## bare Cu(110) versus amorphous SiO2 with 4.1 OH per nm², initial uptake of tricarbonyl(trimethylenemethane)ruthenium with no inhibitor, precursor at 10 Pa
transition-state theory on r²SCAN+rVV10 (no better than guessing on published processes) results
remark: this method missed its lab check on sticking probabilities; first steps on ideal surfaces, not a film's selectivity; one patch of a glass that a learned potential made; the reference surface relaxed to a lower form; the slab has a lower form; this approach missed its lab check on selectivity; uptake on Cu(110) may be too high
log10[uptake rate on Cu(110) / uptake rate on SiO$_2$] at 150 °C: 7.6